HSE gives rhombohedral Cd1 Ge2 O6 Zn1 (R3, no. 146) a calculated bandgap energy of 3.40 eV.

GGA-PBEsol predicts that CdZnS2 (P3m1) has a static dielectric constant of 9.4.